PBE0-D3(BJ)//ωB97X-D3(BJ) gives the gas-phase dissociative ionization e⁻ + Y(NH2) → Y⁺ + NH2 + 2 e⁻ (remark: not checked against measurements; a ground state's spin is unsure) a minimum energy thermochemically required for the reaction at 0 K of 10.39 eV.
ωB97M-V//ωB97X-D3(BJ) gives the gas-phase dissociative ionization e⁻ + TiCl3(NEt2) → TiCl3 + NEt2⁺ (rearranged) + 2 e⁻ (remark: not checked against measurements) a minimum energy thermochemically required for the reaction at 0 K of 8.00 eV.
PBE0-D3(BJ)//ωB97X-D3(BJ) predicts that the gas-phase ion-pair formation e⁻ + YH → Y⁺ + H⁻ + e⁻ (remark: not checked against measurements; a ground state's spin is unsure) has a minimum energy thermochemically required for the reaction at 0 K of 8.30 eV.
ωB97M-V//ωB97X-D3(BJ) predicts that the gas-phase electron–IF₅ collision process yielding the IF₄⁺ fragment ion, a neutral F atom and 2 free electrons (remark: not checked against measurements) has a minimum energy thermochemically required for the reaction at 0 K of 13.44 eV.
ωB97M-V//ωB97X-D3(BJ) predicts that ion-pair production in the gas phase (e + CH₂FCHF₂ → CH₂FCF₂⁺ + H⁻ + e) (parent molecule: 1,1,2-trifluoroethane) (remark: not checked against measurements) has a minimum energy thermochemically required for the reaction at 0 K of 11.72 eV.
ωB97M-V//ωB97X-D3(BJ) gives the gas-phase dissociative ionization e⁻ + SiHMe3 → SiHMe2⁺ + CH3 + 2 e⁻ (remark: not checked against measurements) a minimum energy thermochemically required for the reaction at 0 K of 10.52 eV.
CCSD(T)//ωB97X-D3(BJ) predicts that the gas-phase ion-pair process e⁻ + MoCl₂(NH₂) → MoCl₂⁺ + NH₂⁻ + e⁻ (remark: not checked against measurements) has a minimum energy thermochemically required for the reaction at 0 K of 11.59 eV.
B2GP-PLYP-D3(BJ)//ωB97X-D3(BJ) gives the gas-phase dissociative electron attachment e⁻ + InMe(hfac) → In(hfac) + CH3⁻ (hfac: hexafluoroacetylacetonato) (remark: not checked against measurements) a minimum energy thermochemically required for the reaction at 0 K of 0.60 eV.
ωB97M-V//ωB97X-D3(BJ) gives the gas-phase ion-pair formation e⁻ + SeCl(OiPr) → Se(OiPr)⁺ + Cl⁻ + e⁻ (remark: not checked against measurements) a minimum energy thermochemically required for the reaction at 0 K of 7.43 eV.
B2GP-PLYP-D3(BJ)//ωB97X-D3(BJ) predicts that the gas-phase dissociative ionization e⁻ + TiH2Cl → TiHCl⁺ + H + 2 e⁻ (remark: not checked against measurements) has a minimum energy thermochemically required for the reaction at 0 K of 10.26 eV.
ωB97M-V//ωB97X-D3(BJ) gives the gas-phase dissociative electron attachment e⁻ + GaCl2(NHtBu) → GaCl(NHtBu)⁻ + Cl (remark: not checked against measurements) a minimum energy thermochemically required for the reaction at 0 K of 1.98 eV.
CCSD(T)//ωB97X-D3(BJ) gives the gas-phase dissociative electron attachment e⁻ + Rh(allyl)(CO) → Rh(CO)⁻ + allyl (remark: not checked against measurements) a minimum energy thermochemically required for the reaction at 0 K of 1.60 eV.
CCSD(T)//ωB97X-D3(BJ) predicts that the gas-phase dissociative electron attachment e⁻ + SiH3(NEt2) → SiH3⁻ + NEt2 (remark: not checked against measurements) has a minimum energy thermochemically required for the reaction at 0 K of 2.41 eV.
B2GP-PLYP-D3(BJ)//ωB97X-D3(BJ) gives the Br-loss channel forming AlBr₂(C₂H₄)⁻ in DEA to gaseous AlBr₃(C₂H₄) (remark: not checked against measurements) a minimum energy thermochemically required for the reaction at 0 K of 1.54 eV.
CCSD(T)//ωB97X-D3(BJ) predicts that the gas-phase electron–BHCl₂ collision process yielding the BCl₂⁺ fragment ion, a neutral H atom and 2 free electrons (remark: not checked against measurements) has a minimum energy thermochemically required for the reaction at 0 K of 11.80 eV.
CCSD(T)//ωB97X-D3(BJ) gives the gas-phase DEA channel Ir(OH)₃ + e⁻ → Ir(OH)₂ + OH⁻ (remark: not checked against measurements; a ground state's spin is unsure) a minimum energy thermochemically required for the reaction at 0 K of 1.47 eV.
PBE0-D3(BJ)//ωB97X-D3(BJ) predicts that the gas-phase dissociative ionization e⁻ + TeCl(NH2) → Te(NH2) + Cl⁺ + 2 e⁻ (remark: not checked against measurements) has a minimum energy thermochemically required for the reaction at 0 K of 15.76 eV.
PBE0-D3(BJ)//ωB97X-D3(BJ) gives the gas-phase dissociative ionization e⁻ + Si(OMe)2(OtBu) → Si(OMe)(OtBu) + OCH3⁺ (rearranged) + 2 e⁻ (remark: not checked against measurements) a minimum energy thermochemically required for the reaction at 0 K of 10.17 eV.
PBE0-D3(BJ)//ωB97X-D3(BJ) gives the gas-phase dissociative electron attachment e⁻ + SiEt(NMe2)3 → Si(NMe2)3⁻ + C2H5 (remark: not checked against measurements) a minimum energy thermochemically required for the reaction at 0 K of 2.65 eV.
B2GP-PLYP-D3(BJ)//ωB97X-D3(BJ) predicts that the gas-phase dissociative electron attachment e⁻ + B2Cl4 → BCl2BCl⁻ + Cl (parent molecule: diboron tetrachloride) (remark: not checked against measurements; a ground state's spin is unsure) has a minimum energy thermochemically required for the reaction at 0 K of 3.26 eV.
ωB97M-V//ωB97X-D3(BJ) gives the gas-phase dissociative ionization e⁻ + CF2=CH → CF2C + H⁺ + 2 e⁻ (parent molecule: 2,2-difluorovinyl radical) (remark: not checked against measurements) a minimum energy thermochemically required for the reaction at 0 K of 17.73 eV.
CCSD(T)//ωB97X-D3(BJ) predicts that the gas-phase dissociative ionization e⁻ + GaMe(OAc) → Ga(OAc)⁺ + CH3 + 2 e⁻ (remark: not checked against measurements) has a minimum energy thermochemically required for the reaction at 0 K of 10.04 eV.
PBE0-D3(BJ)//ωB97X-D3(BJ) gives gas-phase negative ion formation via e⁻ + CH₂(SiCl₃)₂ → SiCl₃CHSiCl₃ + H⁻ (parent molecule: bis(trichlorosilyl)methane) (remark: not checked against measurements) a minimum energy thermochemically required for the reaction at 0 K of 3.55 eV.
r2SCAN-D4//ωB97X-D3(BJ) gives the gas-phase dissociative ionization e⁻ + SiMe2(iBu) → SiMe2 + iBu⁺ (rearranged) + 2 e⁻ (remark: not checked against measurements) a minimum energy thermochemically required for the reaction at 0 K of 9.13 eV.
B2GP-PLYP-D3(BJ)//ωB97X-D3(BJ) predicts that the gas-phase dissociative electron attachment e⁻ + SnEtCl3 → SnCl3 + C2H5⁻ (remark: not checked against measurements) has a minimum energy thermochemically required for the reaction at 0 K of 3.10 eV.
PBE0-D3(BJ)//ωB97X-D3(BJ) gives dissociative ionization of gaseous Mg(CF₃)Cl to MgCl⁺ + CF₃ + 2e⁻ by electron impact (remark: not checked against measurements) a minimum energy thermochemically required for the reaction at 0 K of 10.37 eV.
CCSD(T)//ωB97X-D3(BJ) predicts that ion-pair production in the gas phase (e + AsBr₃ → AsBr₂⁺ + Br⁻ + e) (remark: not checked against measurements) has a minimum energy thermochemically required for the reaction at 0 K of 7.60 eV.
B2GP-PLYP-D3(BJ)//ωB97X-D3(BJ) predicts that the gas-phase dissociative ionization e⁻ + ScCl2(NEtMe) → ScCl(NEtMe) + Cl⁺ + 2 e⁻ (remark: not checked against measurements) has a minimum energy thermochemically required for the reaction at 0 K of 18.30 eV.
ωB97M-V//ωB97X-D3(BJ) predicts that the gas-phase dissociative electron attachment e⁻ + CoCl2(SMe2) → CoCl(SMe2)⁻ (as loosely held pieces) + Cl (remark: not checked against measurements; a ground state's spin is unsure) has a minimum energy thermochemically required for the reaction at 0 K of 2.96 eV.
CCSD(T)//ωB97X-D3(BJ) gives the gas-phase dissociative electron attachment e⁻ + CF2=CFCH=CH2 → CH2CHCFCF⁻ + F (parent molecule: 1,1,2-trifluoro-1,3-butadiene) (remark: not checked against measurements) a minimum energy thermochemically required for the reaction at 0 K of 3.15 eV.
ωB97M-V//ωB97X-D3(BJ) gives the gas-phase dissociative electron attachment e⁻ + Ir(hfac)(C2H4)2 → Ir(C2H4)2⁻ + hfac (hfac: hexafluoroacetylacetonato) (remark: not checked against measurements) a minimum energy thermochemically required for the reaction at 0 K of 3.32 eV.
B2GP-PLYP-D3(BJ)//ωB97X-D3(BJ) gives the gas-phase dissociative electron attachment e⁻ + TeH(NHMe) → Te(NHMe) + H⁻ (remark: not checked against measurements) a minimum energy thermochemically required for the reaction at 0 K of 1.94 eV.